Calculated properties

Co2BaF6 (space group P-31m, No. 162) by r2SCAN+rVV10 -> calculated maximum gap around the Fermi energy 1.861 eV, calculated occupied-unoccupied gap 1.861 eV
GaCo2Y2 (space group P4/mbm, No. 127), point defect Co_Ga^{×}, 30-atom supercell by r2SCAN+rVV10 -> DOS within ~0.4 eV of E_F 0.786 states/eV per atom, spin polarization around the Fermi energy -33.88 %, net μ_spin per cell 13.64 μ_B, max. atomic spin moment m_s 2.011 μ_B
Sn2TaSSe5 (space group P3m1, No. 156) by AM05 -> DOS within ~0.4 eV of E_F 0.246 states/eV per atom
Bi2Au3KRb2 (space group R-3m, No. 166), point defect Sn_Bi, on 1 of 8 sublattice sites by HSE06 -> calculated maximum gap around the Fermi energy 0.605 eV, calculated occupied-unoccupied gap 0.000 eV
Lu2Te3 (space group Fddd, No. 70), (001) surface plane, thickness t = 12.6 Å by SOGGA -> calculated electronic band gap 1.07 eV
CoBa2Ge2O7 (space group P-421m, No. 113), point defect V_O^{×} (next to 1 Co and 1 Ge), 24-atom supercell by RS-DDH -> calculated maximum gap around the Fermi energy 4.676 eV, calculated occupied-unoccupied gap 4.676 eV, net μ_spin per cell 6 μ_B, max. atomic spin moment m_s 2.619 μ_B
Ti2ZrO6 (space group C2, No. 5), point defect Zr_Ti^{×}, 36-atom supercell by evGW@r2SCAN -> calculated maximum gap around the Fermi energy 7.619 eV, calculated occupied-unoccupied gap 7.619 eV
AlMo4GeC2 (space group P-6m2, No. 187) by rSCAN -> DOS within ~0.4 eV of E_F 0.571 states/eV per atom
Hf6N5 (space group C2/m, No. 12) by PET-MAD-S 1.6 (machine-learned potential) -> V/N 12.6 Å³ per atom
Sn2Sr3O7 (space group Cmcm, No. 63), point defect H_O (site 1 of 4), on 1 of 28 sublattice sites by PBEsol+D3(BJ) (remark: doubtful: the moment doesn't fit the electron count, so bands are partly filled on this k-mesh) -> net μ_spin per cell 0.782 μ_B, max. atomic spin moment m_s 0.117 μ_B
InSc2YC (space group P4/mmm, No. 123) by LDA -> DOS within ~0.4 eV of E_F 0.402 states/eV per atom
Pt2HfS6 (space group R-3, No. 148), nanosheet, thickness of 2 layers by LDA -> calculated minimum direct energy gap 1.362 eV
YAsSe (space group Pnma, No. 62), (010) surface plane, thickness t = 3.9 Å by HSE06 -> ionization potential 5.56 eV
BiCu2Pd9 (space group P4/mmm, No. 123), point defect V_Pd^{×} (site 3 of 4), 24-atom supercell by rev-vdW-DF2 -> DOS within ~0.4 eV of E_F 0.863 states/eV per atom
Cu2NiCo (space group P3m1, No. 156), point defect Pd_Co, Pd doping level: 25% by WC -> DOS within ~0.4 eV of E_F 0.882 states/eV per atom, spin polarization around the Fermi energy -52.93 %, net μ_spin per cell 6.786 μ_B, max. atomic spin moment m_s 1.645 μ_B
Mg6Rh2Pd (space group P-3m1), Ag substituting for Mg (next to 3 Mg, 1 Pd and 3 Rh), 1 in 24 by r²SCAN -> ΔE_sub 0.53 eV
Zr3Hf4C2N5 (space group Cm, No. 8), point defect B_C (next to 3 Hf and 3 Zr), on 1 of 6 sublattice sites by HSE06 (remark: doubtful: it includes the strain energy of another functional's geometry) -> ΔE_sub 1.03 eV
AuCu2InSn4 (space group P-3m1), Pt substituting for Cu, 1 in 8 by HSE12 -> DOS within ~0.4 eV of E_F 0.350 states/eV per atom
gamma1-Al4Cu9, point defect V_Al^{×} (11-fold site), 52-atom supercell by r2SCAN+D4 -> DOS within ~0.4 eV of E_F 0.226 states/eV per atom
VMg2I6 (space group C2/m, No. 12), nanosheet, thickness of 2 layers by r2SCAN+D3(BJ) -> orientationally averaged effective hole mass (harmonic average) 3.340 m₀, max. atomic spin moment m_s 2.796 μ_B
Al2VTi (space group I4/mmm, No. 139) by PBEsol -> V/N 14.8 Å³ per atom
Ni4La2MgGe3 (space group P-4m2, No. 115), point defect V_La^{×}, 30-site supercell, all Δμ = 0 relative to the elemental phases by LDA (remark: doubtful: it includes the strain energy of another functional's geometry) -> formation enthalpy 4.48 eV
ZrTaSnSe6 (space group Cm), sheet, 1 layer by r2SCAN+D3(BJ) -> mean NN distance 2.630 Å, distance between the outermost atomic planes 3.217 Å, a-axis lattice constant 3.693 Å, lattice constant b 19.79 Å
Cr2As (space group P4/nmm, No. 129), (100) surface plane, thickness t = 10.5 Å by r²SCAN -> specific surface energy 0.26 J/m²